| formula | space group | case | lab value | theory | remark | result |
|---|---|---|---|---|---|---|
| bridgmanite (MgSiO3) | - | - | density 4.108 g/cm³ (orthorhombic perovskite) | DFT (r2SCAN) | - | calculated density 4.10 g/cm^3; energy above the convex hull of competing phases 201 meV per atom; cohesive energy of the solid 5.85 eV atom⁻¹ |
| KIr2O6 | #162 | - | - | DFT (r2SCAN) | - | smallest principal plasma frequency 0.04 eV; intraband plasma frequency maximised over crystal directions 1.25 eV; plasma frequency ωp along a 1.25 eV; plasma frequency along the b axis 1.25 eV; c-axis plasma frequency 0.04 eV; root mean square Fermi velocity 2.17 10⁵ m/s |
| Y6C2N | #12 | (20-1) surface plane | - | DFT (r2SCAN) | - | γ_surf 0.9 J m⁻² |
| Li5ReN4 | #59 | - | - | r²SCAN+rVV10 | - | magnetic moment 0.0 μ_B/atom |
| YPd3Se4 | #223 | (310) surface plane | - | DFT (r2SCAN) | - | work function 5.1 eV |
| Ca2Al3Ge | #8 | - | - | r²SCAN+rVV10 | - | G 34 GPa; Young's modulus of elasticity 85 GPa |
| LiAsF6·3H2O | #186 | (20-21) surface plane | - | r²SCAN+rVV10 | - | γ_surf 0.3 J m⁻² |
| CeGeO4 | I41/amd | - | - | DFT (r2SCAN) | - | formation energy -2.7 eV atom⁻¹ |
| rock-salt YAs | Fm-3m | - | - | DFT-PBEsol | - | G 55 GPa; Young's modulus of elasticity 134 GPa |
| Ti2VO4 | #65 | - | - | r²SCAN+U | - | formation energy -2.8 eV atom⁻¹ |
| Au3TiTe4 | #215 | (111) surface plane | - | r²SCAN+rVV10 | - | γ_surf 0.5 J m⁻² |
| CuGaGeS4 | #82 | - | - | hybrid DFT (HSE06) | - | highest Γ-point phonon frequency without LO–TO splitting (HSE06) 409 cm-1; band strength A of the most intense infrared absorption with the HSE06 hybrid functional 633 km/mol per formula unit; ΣI_IR/V (all modes, HSE06) 12.57 km/mol per Å³; HSE06 IR intensity ratio I_max/ΣI 35 % |
| Na2PdC2 | #164 | - | - | r²SCAN+rVV10 | - | formation energy 0.0 eV atom⁻¹ |
| KDyO2 | #166 | - | - | an optimally tuned hybrid | 4f levels left out | calculated electronic band gap 6.6 eV |
| KSc(CO3)2 | #148 | temperature: 300 | - | hybrid DFT (HSE06) | - | BTE-predicted c-direction phonon thermal conductivity κph at room temperature in HSE06 0.79 W/m·K |
| Ca3YSe4 | #65 | - | - | r²SCAN+rVV10 | - | absolute reflectance anisotropy between polarizations at 633 nm 2 points |
| Y5CuTe4 | #87 | - | - | Boltzmann equation in r²SCAN+rVV10 | without scattering by electrons; metallic, and in good metals electrons carry most of the heat; the lattice part leaves out scattering by electrons, so may be too high | ratio of the largest to the smallest principal lattice thermal conductivity at room temperature in r2SCAN with van der Waals interactions 1.73; vdW-corrected r2SCAN phonon thermal conductivity κph in the direction of poorest heat conduction at room temperature 6.40 W/m·K; direction-averaged lattice contribution to the thermal conductivity at room temperature from Boltzmann transport theory at the r2SCAN level 7.96 W/m·K |
| Tb5S7 | #12 | (31-1) surface plane | - | r²SCAN+rVV10 | - | γ_surf 0.8 J m⁻² |
| CaIn | #221 | spin-orbit: if heavy | - | r²SCAN with the coupling to phonons | - | electronic heat capacity coefficient calculated with r2SCAN, after any correction for spin-orbit interaction 3.11 mJ/(mol K²) |
| Ho2O2S | #164 | - | - | DD-r²SCANH | 4f levels left out | Eg^dir − Eg (DD-r2SCANH) 0.21 eV |
| Cs3IO5 | #63 | (111) surface plane | - | DFT (r2SCAN) | - | ionization potential (IP) 3.6 eV |
| Ca3SnF2 | #63 | - | - | phonons at Γ and the response to a field (r²SCAN) | - | DC dielectric constant specified in the AMSET settings 21.6; effective polar phonon energy 26 meV |
| half-Heusler MnNiSb | F-43m | (111) surface | - | DFT (r2SCAN) | - | γ_surf 1.4 J m⁻² |
| perovskite TmGaO3 | - | - | - | HSEsol | 4f levels left out | calculated electronic band gap 6.0 eV |
| Ag2MgGeS4 | I-4 | - | - | Boltzmann equation in r²SCAN+rVV10 | - | coherence fraction κC/(κP + κC) at room temperature from r2SCAN BTE calculations 27.20 %; ratio of maximum to minimum directional lattice thermal conductivity at room temperature from the Boltzmann transport equation with the r2SCAN functional 1.22; r2SCAN BTE phonon thermal conductivity κph in the direction of poorest heat conduction at room temperature 0.51 W/m·K; mean phonon Γ/ω at room temperature (r2SCAN BTE) 5.51 %; direction-averaged lattice contribution to the thermal conductivity at room temperature from Boltzmann transport theory at the r2SCAN level 0.58 W/m·K |
| CuZn2AlTe4 | I-42m | - | - | DFT (r2SCAN) | - | calculated density 5.43 g/cm^3; energy above the convex hull of competing phases 0 meV per atom; cohesive energy of the solid 2.93 eV atom⁻¹ |
| In4AsP3 | #121 | - | - | r²SCAN with spin-orbit coupling | - | valence-band-edge valley splitting calculated with r²SCAN 0.000 meV |
| NbNi2B2 | #12 | - | - | DFT (r2SCAN) | - | magnetic moment 0.0 μ_B/atom |
| Zr2(PO4)2(SeO4) | Pc | - | - | hybrid DFT (HSE06) | - | calculated smallest direct band-gap energy Eg,dir 5.49 eV |
| KNaTeO3 | #147 | - | - | hybrid DFT (HSE06) | - | calculated electronic band gap 4.7 eV |
| Mg2NbN3 | #14 | - | - | DFT (r2SCAN) | - | calculated density 4.83 g/cm^3; energy above the convex hull of competing phases 11 meV per atom; cohesive energy of the solid 5.27 eV atom⁻¹ |
| La2InN | #63 | gap: HSE06, wavelength: 193, period: 100, width: 30, height: 150 | - | PBEsol, with independent particles | - | film RI at 193 nm 1.28; k_film(193 nm) 1.64 |